First-principles data

CdZn4Te5 [Cm], (010) surface, 6.5 Å film by DFT (PBEsol) → ionization energy 5.22 eV
FeTa2S6 [#12], 2D slab, layer count 2 by hybrid DFT (HSE06) → ionization energy 6.00 eV
(010) CaMgF4 surface [#15], 10.8 Å thick layer by hybrid DFT (HSE06) → ionization energy 10.75 eV
NbS2H [#160], 2D slab, layer count 4 by rev-vdW-DF2 (remark: doubtful) → ionization energy 6.23 eV
(11-20) HgBiAs surface [#156], 6.1 Å thick layer by HISS+SOC (remark: doubtful: this k-mesh is coarse for a metal) → ionization energy 4.72 eV
(100) PtSnSe surface [#29], 6.3 Å thick layer by DFT (PBEsol) → ionization energy 4.49 eV
(001) Ba2MgO3 surface [#15], 18.7 Å thick layer by r2SCAN+D3(BJ) → ionization energy 4.29 eV
RbAuC2 [P4/mmm], (110) surface, 9.5 Å film by mBEEF → ionization energy 4.98 eV
ScInS3, neutral Sc vacancy in a sheet, 20-atom cell by DFT (PBEsol) (remark: doubtful: the cell, or its vacuum, may be too small for this result) → ionization energy 6.24 eV
rhombohedral arsenic(III) telluride, 2D slab, layer count 3 by r2SCAN+D3(BJ) → ionization energy 4.82 eV
lead disulfide (PbS2) [#58], (010)-oriented surface, 10.5 Å thick layer by DFT (r2SCAN) → ionization energy 4.34 eV
samarium oxide fluoride (SmOF) [#62], (001)-oriented surface, 3.4 Å thick layer by DFT (r2SCAN) → ionization energy 5.85 eV
Ga2TeSe, neutral Se vacancy defect in a sheet, 32-atom supercell by DFT (r2SCAN) → ionization energy 5.45 eV
(010) GaAl2AsSb2 surface [#8], 4.2 Å thick layer by WC → ionization energy 5.21 eV
InCdTiCl6 [P312], (11-20) surface, 9.9 Å film by hybrid DFT (HSE06) → ionization energy 6.61 eV
(100) Ag2GaBS4 surface [#82], 5.5 Å thick layer by DFT (r2SCAN) → ionization energy 5.60 eV
germanium oxide (GeO2) [#12], (001)-oriented surface, 15.1 Å thick layer by DFT (r2SCAN) → ionization energy 8.67 eV
(010) Rb2CdSbH surface [#11], 4.7 Å thick layer by vdW-DF2 → ionization energy 2.97 eV
Fr2KYBr6 [Fm-3m], (110) surface, 8.2 Å film by DFT (PBEsol) → ionization energy 6.18 eV
(110) CaY2Se4 surface [#74], 14.5 Å thick layer by WC → ionization energy 5.22 eV
(100) Hg5S3Se2 surface [#5], 4.7 Å thick layer by DFT (PBEsol) → ionization energy 5.73 eV
(11-20) MgCd4S2Te3 surface [#160], 8.8 Å thick layer by BEEF-vdW → ionization energy 5.78 eV
(11-20) InSbTe2 surface [#160], 8.6 Å thick layer by WC → ionization energy 4.43 eV
(010) Gd2OS2 surface [#14], 10.4 Å thick layer by DFT (r2SCAN) → ionization energy 5.83 eV
Ge2SeTe [#26], 2D slab, layer count 2 by TASK (remark: doubtful: the cells may differ in a second way, such as a distortion that only some of them made, so their differences needn't come from the stated change) → ionization energy 4.03 eV
(11-20) InGa4NAs4 surface [#160], 5.9 Å thick layer by DFT (r2SCAN) → ionization energy 5.30 eV
RhTeCl [#12], 2D slab, layer count 2 by HSE06+D3(BJ) → ionization energy 6.10 eV
lutetium sesquitelluride (Lu2Te3) [#70], (001)-oriented surface, 18.9 Å thick layer by DFT (PBEsol) → ionization energy 4.82 eV
(010) CsRbPdS2 surface [#44], 11.0 Å thick layer by DFT (PBEsol) → ionization energy 3.84 eV
HfZrSnSe6, 2D slab by HISS → ionization energy 6.81 eV
(010) Sr2ZnPBi surface [#11], 4.5 Å thick layer by DFT (PBEsol) → ionization energy 3.96 eV
(010) Sc2Ga3AlN6 surface [#65], 6.4 Å thick layer by sX-LDA → ionization energy 4.30 eV